DFT results

At the rev-vdW-DF2 level, dissociation of adsorbed CH₂ into CH* and H* on Al-terminated Al₃Ti(110) shows a TS C···H distance (bond cleavage) of 1.67 angstrom, an abs(ν_imag) at the TS, rigid slab of 851 cm^-1, a transition-state net Bader charge of the adsorbate of -2.13 e and a zero-point vibrational energy correction to the forward reaction barrier of -0.13 eV.